Simulation summary

Formula, Symmetry, Case, Theory, Remark, Harmonic arsenic–nitrogen stretch constant for the 6 closest nitrogen atoms [eV/Å²]
β-Si₃N₄, "P6₃/m, hexagonal", "As interstitial, charge +2, 1 unpaired electron", HSE06, "rough, as an atom is too loosely held to be harmonic", -1.6